TaN (space group P63/mmc) / r²SCAN / formation enthalpy: -1.25 eV/atom; vs measured: TaN (phase not stated): formation enthalpy -58.2 kcal/mol (298 K)
hexagonal Ba₃Sr₃Bi₂N₂ (space group P6₃/mmc) / r2SCAN+rVV10 / formation enthalpy: -1.09 eV/atom